Simulation summary

Within r2SCAN shifted to the HSE06 gap, orthorhombic Mg₃VN₃ (Cmcm) is found to have a refractive index at 589 nm of 2.88.
orthorhombic CaY₂Pt (Cmcm) was studied in DFT-r2SCAN, where its field gradient Vzz (Pt) equals 19.4 ×10²¹ V/m² and its field gradient's asymmetry (Pt) equals 0.01.
Within DFT-r2SCAN, the 193Ir Mössbauer spectrum of VNiIr2 (R-3m) is found to have a quadrupole splitting (Ir) of 0.72 mm/s, a field gradient Vzz (Ir) of 4.60 ×10²¹ V/m² and a field gradient's asymmetry (Ir) of 0.37.
LaIrSn5 (P4/mmm) was studied in DFT-r2SCAN, where its quadrupole coupling size (Ir) equals 72.9 MHz and its highest NQR line (Ir) equals 36.5 MHz.
Y2CoC4 (Ibam) was studied in r2SCAN+SOC, where its orbital moments (spins along b, Co) equals 0.008 μB.
monoclinic ZrPtSi₃ (P2/m) was studied in DFT-r2SCAN, where its field gradient Vzz (Pt) equals -11.0 ×10²¹ V/m² and its field gradient's asymmetry (Pt) equals 0.85.
Within DFT-r2SCAN, orthorhombic La₁₀NiSi₅ (Fmm2) is found to have a field gradient Vzz (Ni) of 7.49 ×10²¹ V/m², a field gradient's asymmetry (Ni) of 0.00, a quadrupole coupling size (Ni) of 29.3 MHz and a highest NQR line (Ni) of 14.7 MHz.
tetragonal Ba₂IrPtN (P4/mmm) was studied in r2SCAN+rVV10, where its quadrupole coupling size (Ir) equals 1343 MHz and its highest NQR line (Ir) equals 672 MHz.
Within DFT-r2SCAN, trigonal BaPt₆B₄ (P-3m1) is found to have a field gradient Vzz (Pt) of 27.3 ×10²¹ V/m² and a field gradient's asymmetry (Pt) of 0.28.
Ti₄₈Ni₃₇Zr₁₅ glass (at.%) was studied in DFT-r2SCAN (remark: a learned potential made the glass; the density missed its lab check), where its Young's modulus equals 87.344 GPa, its mean coordination by solid-angle shells equals 12.407 and its mean bond length by solid-angle shells equals 2.807 Å.
Within DFT-r2SCAN, monoclinic Rb₅UO₆ (C2/m) is found to have an electron density of states mass of 12 m_e, an effective density of conduction states at 300 K of 1e+21 per cm³, a hole mass of 8.7 m_e, a hole density of states mass of 8.3 m_e and an effective density of valence states at 300 K of 6e+20 per cm³.
Sb₁₃Te₈₇ glass (at.%) was studied in r2SCAN with HSE06's shift, where its theoretical Tauc gap equals 0.688 eV and its refractive index at 1550 nm equals 4.810.
Within DFT-r2SCAN, the 193Ir Mössbauer parameters of orthorhombic Zr₄IrZn₃ (Pmmm) is found to have a quadrupole splitting (Ir) of 2.18 mm/s, a field gradient Vzz (Ir) of 13.1 ×10²¹ V/m² and a field gradient's asymmetry (Ir) of 0.71.
Within DFT-r2SCAN, rhombohedral CoAuGe₂ (R-3m) is found to have a quadrupole coupling size (Au) of 368 MHz and a highest NQR line (Au) of 184 MHz.
monoclinic Sr₄Au₅Ge₂ (P2/m) was studied in DFT-r2SCAN, where its field gradient's asymmetry (Ge) equals 0.20.
Within DFT-HSE06, CoInPaS3 (Cmcm) is found to have a theoretical band gap of 0.8 eV.
Within DFT-r2SCAN, orthorhombic YSc₂Pt (Immm) is found to have a field gradient Vzz (Pt) of -18.1 ×10²¹ V/m² and a field gradient's asymmetry (Pt) of 0.21.
tetragonal NiPd₂Pt (P4/mmm) was studied in r2SCAN+SOC, where its orbital moments (spins along c, Pd) equals 0.023 μB, its orbital moments (spins along c, Pt) equals 0.047 μB, its orbital moments (spins along a, Pd) equals 0.018 μB and its orbital moments (spins along a, Pt) equals 0.079 μB.
monoclinic BiSb₃Te₆ (Cm) was studied in r2SCAN+rVV10, where its rms displacement along one axis at 0 K (Bi) equals 0.039 Å, its rms displacement along one axis at 0 K (Sb) equals 0.045 Å and its rms displacement along one axis at 0 K (Te) equals 0.041 Å.
tetragonal Sr₆InGa (I4/mmm) was studied in DFT-r2SCAN, where its field gradient Vzz (In) equals -3.52 ×10²¹ V/m², its field gradient's asymmetry (In) equals 0.00, its quadrupole coupling size (In) equals 65.7 MHz and its highest NQR line (In) equals 10.9 MHz.
triclinic MnZrV₂O₆ (P1) was studied in DFT-r2SCAN, where its Curie temperature equals 163 K, its mean field temperature equals 231 K, its Curie Weiss temperature equals -130 K, its magnon bandwidth equals 103 meV, its spin wave stiffness equals 616 meV Å² and its exchange stiffness equals 2.2 pJ/m.
monolayer Bi2Se3 on Pt(100) was studied in r2SCAN+rVV10 with HSE06 band edges (remark: the sheet didn't stay whole; this method failed a lab check: a barrier's change between two contacts, against spectra), where its electron barrier equals -0.575 eV.
Within r2SCAN+rVV10, I4mm Pb2ZrTiO6(100) [perovskite (110)] on F-43m CdTe(110) is found to have a work of separation of 0.37 J/m².
Within r2SCAN+rVV10, TiN (001) in contact with KCl (001) (rock salt type) is found to have a spacing of 3.07 Å.